formula & system & functional & remark & result \\
\hline
(010)-oriented monoclinic ZrO2 between two (001)-oriented TiN electrodes with O added at an areal density of 5.5 nm⁻² & added O atom (bonded to 1 Ti at 1.75 Å and 2 Zr at 2.30 to 2.38 Å; 2.5 Å into the monoclinic ZrO2(010) from the electrode's outer plane) at interstitial O (2.5 Å into the monoclinic ZrO2(010) from the electrode's outer plane) in a stack & PBEsol ΔSCF on r²SCAN geometries & atoms' shifts narrowly missed their lab check; one small model of the interface; includes a wider rearrangement of the stack; atoms move off their sites; the shift's zero is unsure by a few tenths of an eV & O 1s binding energy shift referenced to the average in defect-free monoclinic ZrO2(010) at 3–5.5 Å from the metal -0.76 eV; O 1s core-level shift in the initial-state approximation, referenced to the average over sites 3–5.5 Å from the metal in defect-free m-ZrO2(010) -0.16 eV; total minus initial-state O 1s binding-energy shift, both referenced to the average 3–5.5 Å from the metal in monoclinic ZrO2(010) without the defect -0.60 eV \\
two-dimensional TiOF2 monolayer with the NbOI2-type lattice & with the ferroelectric distortion removed, cell fully relaxed & r²SCAN+rVV10 & not checked against measurements; the polar form is unstable & energy referenced to the polar configuration 114.29 meV per 8-atom cell \\
amorphous oxide of Ga and Zn in the atomic ratio 5:1 & Ga atom (bonded to 4 O at 1.83 to 1.86 Å) (the lower in coupling of 2 such), defect-free, melt-quenched sample 6 & r²SCAN with semicore states & such values missed their lab check; a learned potential made the glass & ⁷¹Ga quadrupolar coupling constant C_Q -13.8 MHz \\
sapphire (Al2O3) & Ga–vacancy defect pair (GaAl–VAl), charge 0, spin 3/2, about C1 symmetry, nucleus: Al with 6 O at 1.82 to 1.98 Å, 4.69 Å from the atom with the most spin, mean of 2 alike & r²SCAN on HSE06 geometries & a state with opposed spins is lower; the ground state is unsure & e²qQ/h of ²⁷Al 3.13 MHz; site spin magnetisation (Voronoi-cell integration) -0.005 electrons \\